DFT results

Formula  Symmetry  System  Method  Remark  Result
Sr$_2$La$_3$Co$_4$FeO$_{15}$  R3m  -  r²SCAN+U  -  ρ$_{calc}$ 6.60 g cm⁻³
monoclinic C6H4LiNO3  C2/c  -  r²SCAN+rVV10  -  elastic modulus c$_{46}$ 0.2 GPa
CaPdGa2Si  Cmcm  -  DFT (r2SCAN)  -  ε$_2$ at 3 eV excluding the intraband (Drude) term 15; ε$_2$ at 5 eV excluding the intraband (Drude) term 6.7
LiTl$_2$MoCl$_6$  R$\bar{3}$m  -  r²SCAN+U+rVV10  -  hull distance 0.0 meV atom⁻¹; ρ$_{calc}$ 4.91 g cm⁻³; formation energy E$_f$ calculated with spin–orbit coupling (SOC) -1.389 eV per atom
Mn(OH)Br  C2/m  -  r²SCAN+U+rVV10  -  4p-projected electron count per Br site in the occupied bands 5.6; bromine 4p band centre (filled states only, valence band top at zero) -2.35 eV
Y$_3$Pt$_2$  P$\bar{3}$m1  -  DFT (r2SCAN)  -  ΔE$_f$ -1.11 eV per atom
CuZrS$_3$  P2$_1$/m  -  DFT (r2SCAN)  -  spacing between the uppermost valence band and the next one of like spin 0.01 eV
K3SmDy2S6  C2/m  -  r²SCAN+rVV10 shifted to the HSE06 gap  4f levels left out  direct-transition absorption onset at α = 1 × 10⁴ cm⁻¹ 3.83 eV; calculated absorption onset energy minus bandgap 0.64 eV; direct-transition absorption onset at α = 10 × 10⁴ cm⁻¹ 3.93 eV; direct absorption coefficient at 589 nm 0.00 per μm; ideal solar cell efficiency for a 0.5 μm thick absorber with direct absorption only 0.2 %
HfZr$_2$CoRh$_2$Al$_3$  Amm2  -  DFT (r2SCAN)  -  elastic modulus c$_{11}$ 177 GPa; elastic modulus c$_{12}$ 145 GPa; elastic modulus c$_{13}$ 140 GPa; elastic modulus c$_{22}$ 228 GPa; elastic modulus c$_{23}$ 108 GPa; elastic modulus c$_{33}$ 226 GPa
SrGa3Sn  Imm2  119Sn Mössbauer spectrum  DFT (r2SCAN)  -  Sn isomer shift relative to CaSnO$_3$ or SnO$_2$ 1.89 mm/s; nuclear quadrupole splitting of Sn -0.27 mm/s; tin electric field gradient (V$_{zz}$) 3.23 ×10²¹ V/m²; asymmetry parameter of the electric field gradient at Sn 0.14
ordered Hf$_{0.5}$Ti$_{0.5}$AsTe  Imm2  -  hybrid DFT (HSE06)  -  bandgap calculated with spin–orbit coupling (SOC) 0.00 eV
HfFeCo$_2$B  P4/mmm  -  DFT (r2SCAN)  -  absolute local spin moment on Hf including SOC 0.19 Bohr magnetons; absolute local spin moment on Fe including SOC 1.08 Bohr magnetons; absolute local spin moment on Co including SOC 0.44 Bohr magnetons; net spin moment with SOC 1.41 μB per formula unit
C28H34N4  P-1  -  r²SCAN+rVV10 shifted to the HSE06 gap  -  direct-transition absorption onset at α = 1 × 10⁴ cm⁻¹ 3.53 eV; calculated absorption onset energy minus bandgap 0.02 eV; direct-transition absorption onset at α = 10 × 10⁴ cm⁻¹ 4.47 eV; direct absorption coefficient at 589 nm 0.00 per μm; ideal solar cell efficiency for a 0.5 μm thick absorber with direct absorption only 1.1 %
Mg2TiPt3  P4/mmm  -  DFT (r2SCAN)  -  Ti atomic magnetic moment μ(Ti) 0.52 Bohr magnetons
FeCo2  P2/m  -  DFT (r2SCAN)  -  net magnetization 2.21 μB/atom
BiAlIrO$_6$  P$\bar{3}$1c  -  DFT (r2SCAN)  -  calculated minimum direct band gap 0.16 eV; bandgap calculated with spin–orbit coupling (SOC) 0.00 eV
SrV(PO4)2  C2/m  -  r²SCAN+U  -  effective electron mass in the a direction 3.6 m_e; b-axis electron effective mass 7.3 m_e
NbRhCu$_4$  F$\bar{4}$3m  -  DFT (r2SCAN)  -  modulus of rigidity 85.5 GPa; modulus of elasticity in tension 225 GPa; Poisson's coefficient ν 0.32; ρ$_{calc}$ 9.84 g cm⁻³; hydrostatic bulk modulus 206 GPa; universal anisotropy 0.09
BaMoF$_6$  R$\bar{3}$  -  r²SCAN+U  -  density of states effective mass for electrons 9.8 m_e; CB effective density of states at 300 K 7.7e+20 cm^-3; energy offset of the next same-spin conduction band 3.22 eV; spin splitting between the conduction band edges 1.14 eV; effective mass of a hole (m*$_h$) 16 m_e; valence band DOS mass 14 m_e
Ba2ErCu3O6  P4/mmm  -  DFT (r2SCAN)  -  hole effective mass in the ab plane 2.1 m_e
Y$_3$ScGe$_2$C  Immm  -  DFT (r2SCAN)  -  centroid of the occupied Ge 4p PDOS (E$_F$ = 0) -2.06 eV; 2p-projected electron count per C site in the occupied bands 3.4; centroid of the occupied C 2p PDOS (E$_F$ = 0) -2.57 eV
Zr$_2$TaPd$_9$  P4/mmm  -  DFT (r2SCAN)  -  Ta atomic magnetic moment μ(Ta) 0.30 Bohr magnetons
BiCo2F9  C2  -  r²SCAN+U shifted to the HSE06 gap  -  direct-transition absorption onset at α = 1 × 10⁴ cm⁻¹ 3.35 eV; calculated absorption onset energy minus bandgap 0.03 eV; direct-transition absorption onset at α = 10 × 10⁴ cm⁻¹ 3.47 eV; direct absorption coefficient at 589 nm 0.00 per μm; ideal solar cell efficiency for a 0.5 μm thick absorber with direct absorption only 1.8 %
TlNpGeO$_5$  C2/c  -  DFT (r2SCAN)  -  m$_e$* (4° from [001]) 5.1 m_e; electron effective mass m* along a direction tilted 4° from the reciprocal axis a* 7.7 m_e; b-axis electron effective mass 23 m_e
MgCo$_6$As$_2$P$_2$  Amm2  -  DFT (r2SCAN)  -  atomic volume 11.9 Å³/atom
Cd$_2$SbAt  I$\bar{4}$2d  -  r²SCAN+rVV10 shifted to the HSE06 gap  -  long-wavelength index of refraction 2.87; ε$_∞$ 8.22; optical constant n at 589 nm 3.30; optical anisotropy Δn in the long-wavelength limit 0.072; birefringence value (Δn) at λ = 589 nm 0.264; direct-transition absorption onset at α = 1 × 10⁴ cm⁻¹ 1.09 eV
Mo$_5$MnRh$_6$  Cmmm  -  DFT (r2SCAN)  -  ΔE$_f$ -0.19 eV per atom
MgSc$_2$HfO$_6$  R3  -  DFT (r2SCAN)  -  effective mass of electrons 3.80 m_e
tetragonal Cs3RuF7  P4/mbm, tetragonal  -  r²SCAN shifted to the HSE06 gap  -  calculated absorption onset energy minus bandgap 3.60 eV; direct-transition absorption onset at α = 10 × 10⁴ cm⁻¹ 6.38 eV; direct absorption coefficient at 589 nm 0.00 per μm; ideal solar cell efficiency for a 0.5 μm thick absorber with direct absorption only 0.3 %
Nb$_2$MoRh$_9$  P4/mmm  -  DFT (r2SCAN)  -  average Bader charge of Nb 1.50 e; average Bader charge of Mo 1.04 e; average Bader charge of Rh -0.45 e
C15H9BrClF4IO3  P-1  -  r²SCAN+rVV10  -  calculated minimum direct band gap 2.89 eV; bandgap calculated with spin–orbit coupling (SOC) 2.84 eV
V2Co3Pt4  C2/m  -  DFT (r2SCAN)  -  absolute local spin moment on V including SOC 0.84 Bohr magnetons; absolute local spin moment on Co including SOC 1.94 Bohr magnetons; absolute local spin moment on Pt including SOC 0.15 Bohr magnetons; net spin moment with SOC 4.23 μB per formula unit